Calculated properties

compound  space group  system  theory  remark  formation energy [eV/atom]
W3ReSe7Te  Pm  -  LDA  doubtful: it includes the strain energy of another functional's geometry  -0.36
tetragonal Heusler Rh2CoSb  -  -  LDA  doubtful: it includes the strain energy of another functional's geometry  -0.07
IrNiGe2  Pmc21  -  r²SCAN  -  -0.31
V4AlB5  Amm2  -  r²SCAN  -  -0.64
Sr2TeH2  I4/mmm  -  mBEEF  doubtful: it includes the strain energy of another functional's geometry  -1.15
Se5S3  P1  -  HSE06+D3(BJ)  doubtful: it includes the strain energy of another functional's geometry  0.08
CaLaAgTe3  P21/m  -  PET-OMat-S+D3(BJ) (machine-learned potential)  -  -1.25
La2MnNiO6  P21/c  -  r²SCAN  -  -2.85
ScHfRuCo  F-43m  -  r2SCAN+rVV10  -  -0.55
Ti4Co5Ag  P4/mmm  -  HSE06  doubtful: it includes the strain energy of another functional's geometry  0.02
Zr10ZnCdPb6  P-31m  -  HSE06  doubtful: it includes the strain energy of another functional's geometry  -0.39
Mg2SeS5  C2/c  -  PET-OMat-S (machine-learned potential)  -  -0.46
Ti2NbGe6  C222  -  r²SCAN  -  -0.38
Bi2TeSeS  C2/m  -  r2SCAN+D3(BJ)  -  -0.41
Mg3ZnCd2Se3Te3  Cm  -  PBEsol  -  -0.76
Pt2SSe3  Pm  -  vdW-DF2  doubtful: it includes the strain energy of another functional's geometry  -0.21
CaIrP  P213  -  PET-MAD-S 1.6 (machine-learned potential)  -  -1.14
MnGa3  P42/mnm  -  vdW-DF2  doubtful: it includes the strain energy of another functional's geometry  0.10
Mg3La3Cu3As5P  P31m  -  PBEsol  -  -0.85
BaRuIrAs2  I-4m2  -  PBEsol  -  -0.70
Ba5P3  P63/mcm  -  r²SCAN  -  -1.14
V11Mo  Immm  -  SevenNet-l3i5 (machine-learned potential)  -  -0.03
VPdTe4  Cm  nanosheet, 1-layer slab  PBEsol  doubtful: it includes the strain energy of another functional's geometry  -0.18
Sc2AgGa2  C2/m  -  HSE06  doubtful: it includes the strain energy of another functional's geometry  -0.54